DFT results

Formula  Space group  System  Functional  Remark  Result
eta-AuSn4  No. 68  (100) facet, 9.8-Å-thick slab  DFT-HSE06  doubtful: it includes the strain energy of another functional's geometry  γ_surf 0.6 J/m^2
monoclinic ZnMoO4  -  Si atom occupying a Zn lattice site (Si_Zn), 1 out of 4  BEEF-vdW  doubtful: differences from other cells or methods may come from unequal k-meshes, smearings or other settings  largest local spin magnetic moment μ_spin 0.000 μB
Nb4SnC2S  No. 187  (11-20) facet, 6.5-Å-thick slab  r2SCAN+SOC  doubtful: it includes the strain energy of another functional's geometry  γ_surf 2.1 J/m^2
CaH2F4  No. 70  neutral F monovacancy (V_F), 28-site supercell  DFT-PBEsol  -  net μ_spin per cell 0.999 μB
Pd2In3  No. 164  Sn atom occupying a Pd lattice site (Sn_Pd), 16.7% Sn-doped  r2SCAN+SOC  -  mean density of states in a window of roughly ±0.4 eV centred on E_F 0.345 states/eV per atom
Ba3SrNb2O9  No. 164  Sc atom occupying a Ba lattice site (Sc_Ba) (12-fold site), 1 out of 9  mBEEF  -  net μ_spin per cell 1 μB; largest local spin magnetic moment μ_spin 0.131 μB
Ta3Nb2Au  P4/mmm  neutral Nb-on-Au antisite, 24-atom cell, from the pure elements  DFT-PBEsol  -  E_form 0.0 eV
Ta10Ge5Si  No. 22  W atom occupying a Ta lattice site (W_Ta) (4-fold site), 1 out of 20  DFT-HSE06  -  mean density of states in a window of roughly ±0.4 eV centred on E_F 0.343 states/eV per atom